1. monoclinic P21/c ZrO₂ with 6.25% La substitution on the cation sublattice and, on the O sublattice, 1.56% charge-compensating plus 3.12% uncompensated vacancies, stress-free, one quasi-random Zr30La2O61 cell: r2SCAN+rVV10 mean Born effective charge of La 4.04 e, mean Born effective charge of Zr 5.20 e, mean Born effective charge of O -2.69 e
2. (La, V)-codoped t-ZrO₂ (P42/nmc) with dopants on 6.25% and 6.25% of cation sites, respectively, stress-free, one quasi-random Zr28La2V2O64 cell: r2SCAN+rVV10 mean Born effective charge of La 4.32 e, mean Born effective charge of Zr 5.46 e, mean Born effective charge of V 4.80 e, mean Born effective charge of O -2.68 e
3. polar Pca2₁ phase of ZrO₂ with 6.25 cat.% La and 3.12 cat.% Mo, stress-free, one quasi-random Zr29La2MoO64 cell: r2SCAN+rVV10 mean Born effective charge of La 4.37 e, mean Born effective charge of Zr 5.40 e, mean Born effective charge of Mo 6.40 e, mean Born effective charge of O -2.68 e
4. tetragonal (P42/nmc) Hf0.5Zr0.5O2 with La on 6.25% of the cation sites and F on 3.12% of the anion sites, stress-free, one quasi-random Hf15Zr15La2O62F2 cell: r2SCAN+rVV10 mean Born effective charge of La 4.21 e, mean Born effective charge of Hf 5.28 e, mean Born effective charge of Zr 5.37 e, mean Born effective charge of O -2.66 e, mean Born effective charge of F -1.57 e